Calculated properties

HSE06+D3(BJ) gives AsS (space group #225) (at p = 4.5 GPa) (remark: doubtful: it includes the strain energy of another functional's geometry) a H − H(C2/c) of 308.3 meV per atom.